[binary-encounter-Bethe (BEB) theory on G0W0 levels//ωB97X-D3(BJ)] gaseous MoCl3(NEt2), name: trichloro(diethylamido)molybdenum (remark: not checked against measurements): peak total electron-impact ionization cross section = 29.6 Å², electron energy at the peak of the ionization cross section = 71 eV
[r2SCAN on r2SCAN+rVV10 geometries] Si(100)-(2×1), with one OH and one H on each dimer, and every OH on the same side of the row, Si atom (bonded to 2 F, and to O of the surface) of intact adsorbed SiF2, coverage 0.85 per nm² (remark: the surface is metastable, as it has a lower form; at best metastable, as a reacted form is lower): Bader charge of Si (ground state) = 1.74 e, Bader charge of Si (with the core hole, counting its charge) = 2.14 e, adsorbate's gain of Bader electrons with the core hole (which overstates the charge transfer) = 0.33
[ωB97M-V with measured sublimation enthalpies and rev-vdW-DF2's formation energy of the solid] reaction Ru(tmm)(CO)3(g) + Al(C2H5)3(g) → RuAl(s) + 5/2 CH3CCH(g) + 5/4 C2H4(g) + 3 CO(g) + 3 H2(g), tmm: trimethylenemethane (remark: this method missed its lab check): reaction enthalpy at 298 K = 5.35 eV
[RPBE at r2SCAN's lattice] ordered Hf₀.₅Zr₀.₅O₂ (space group Pc, monoclinic), Hᵢ-W(Hf) pair, polar orthorhombic phase, alternating Hf and Zr (001) layers, charge state -2, C1 symmetry: bond length H-W (at the defect) = 1.714 Å
[PW6B95-D3(BJ)//ωB97X-D3(BJ)] gas-phase ligand exchange Pt(CH3)3Cp + Al(CH3)3 → Pt(CH3)4 + Al(CH3)2Cp (remark: not checked against measurements; the saddle lies below the separated products): activation enthalpy at 298 K (from separated reactants, singlet path) = 36.9 kJ/mol
[rev-vdW-DF2] AlI₂_ads → AlI_ads + I_ads on aluminum-terminated Ni₂Al₃(101̄1) (remark: this method puts whole depositions too far uphill): reaction energy (each species adsorbed separately) = -0.56 eV
[HSE06 on r2SCAN geometries] amorphous In-Ga mixed oxide with a molar In-to-Ga ratio of 2:1, O atom (bonded to 2 In and 2 Ga at 1.89 to 2.56 Å), defect-free quenched configuration #7 (remark: such values missed their lab check; a learned potential made the glass): quadrupole coupling C_Q of ¹⁷O = -1.18 MHz
[r2SCAN+rVV10 with HSE06 band edges] ordered AlSb₀.₅As₀.₅ (space group P4̄m2, tetragonal), Ta(Al), atomically ordered alloy, growth limit most favourable to defect formation, tantalum and aluminum chemical potentials of -0.44 and -0.34 eV, respectively, measured from the elements (remark: not checked against measurements): formation energy with Fermi level at valence band top (charge +2) = 2.00 eV, formation energy with Fermi level at valence band top (charge +1) = 2.21 eV, formation energy with Fermi level at valence band top (charge 0) = 2.88 eV, formation energy with Fermi level at valence band top (charge -1) = 4.59 eV, formation energy with Fermi level in mid gap = 2.88 eV
[DFT-HSE06] Al_Si close to the SiO₂–Si₃N₄ interface, at a depth of 1.1 Å in amorphous SiO₂ from interface 2, with 1 N and 3 O nearest neighbors (remark: one site in one model; this method missed its lab check): transition level above valence band of amorphous Si3N4 (0/-1) = 0.17 eV, transition level below conduction band of amorphous Si3N4 (0/-1) = 4.28 eV, transition level above valence band of amorphous SiO2 (0/-1) = 2.50 eV, transition level below conduction band of amorphous SiO2 (0/-1) = 4.97 eV
[LAK on r2SCAN geometries] amorphous form of InGaZnO₄, In atom (neighbours O at 2.13, 2.18, 2.20 and 2.33 Å; nearest metal Zn at 3.07 Å; 2.33 Å from the defect) with the most spin in its sphere at an O vacancy with one H 2.5 Å away (charge 0; as H on metal; the missing O was bonded to 2 In and 2 Zn; the metals nearest to the vacant site are In at 2.3 Å, Zn at 2.4 Å, Zn at 2.4 Å, In at 2.8 Å and Zn at 2.9 Å) (remark: not checked against measurements; a learned potential made the glass; it may ionize in a larger cell; the isotropic part lacks core polarization; this form is never the stable one in HSE06): isotropic ¹¹⁵In hyperfine coupling = 5445 MHz, principal ¹¹⁵In hyperfine value (smallest in size) = 5402 MHz, principal ¹¹⁵In hyperfine value (middle in size) = 5410 MHz, principal ¹¹⁵In hyperfine value (largest in size) = 5522 MHz
[RPBE//rev-vdW-DF2] the reaction SiHCl3* → SiHCl2* + Cl* on Si-terminated Mo3Si(110) precovered with 3.7 N(CH3)2 per nm², 1.35 nm² cell (remark: not checked against measurements; the layer rearranges into a higher form than its reference, and a lower one may exist; the search may have missed a lower arrangement of the layer): reaction energy (each species adsorbed separately) = 0.47 eV
[B3LYP-D4/C-PCM] third intermediate in the aqueous cleavage of the Si-N bond of Si(NH2)3-N(SiH3)2 (a cluster model of silicon nitride) by water (helped by acetic acid), 3 further explicit waters, etchant at 1 mol/L, associative path; at this point: adduct: Si-N distance (bond to the leaving group) = 2.059 Å, Si-O distance (new bond) = 1.668 Å, angle between the new bond and the bond to the leaving group = 89 degrees
[PBEsol on HSE06 geometries] α-Al2O3 (space group R-3c), Au on Al's site, charge -1, spin 1/2, about C1 symmetry, nucleus: O with 3 Al at 1.82 to 1.95 Å and 1 Au at 2.28 Å, 2.28 Å from the atom with the most spin: isotropic ¹⁷O hyperfine coupling a = -42.6 MHz, axial ¹⁷O hyperfine coupling b (A∥ = a + 2b) = -17.3 MHz, quadrupole coupling eQVzz/h of ¹⁷O = 1.86 MHz, net spin on the atom (in its Voronoi cell) = 0.105 electrons
[DFT-r2SCAN] Nb2N (space group P-31m), Sn migration by the vacancy mechanism, on Nb's site, paired with a vacancy of Nb: Bader charge of Sn (at the transition state) = 0.05 e, magnetic moment of Sn (at the transition state) = 0 μB, relaxation volume (at the transition state) = 2.6 Å³, shortest Sn-N distance (at the transition state) = 2.38 Å, shortest Sn-Nb distance (at the transition state) = 2.92 Å
[HSE06 ΔSCF on r2SCAN+rVV10 geometries] hydroxylated monoclinic HfO₂(1̄11) surface (2.3 terminal OH/nm², 2.3 bridging OH/nm²), O atom (in Cl2OV; bonded to V, and to Hf of the surface) of the adsorbed product of the step O-H* + VOCl3 → O-VOCl2* + HCl, adsorption density 0.76 nm⁻² (remark: not checked against measurements; the product may have lower forms): core-level O 1s binding-energy shift (relative to O bonded to V in gaseous VOCl3) = -2.72 eV
[r2SCAN+rVV10] Si dangling bond with three Si back-bonds in the near-interface region of Si(001) covered by HfO₂, 0.7 Å into the Si from interface 2, the lower (001) face of Si against HfO2, total charge 0, reaction: among the atoms of Si-H + HCl, a step that breaks Si-H, O-H and Hf-Cl and forms Si-Cl, Hf-Cl, Hf-H and H-H (remark: one path at one site in one model; not checked against measurements): reaction energy (final less initial state) = -0.14 eV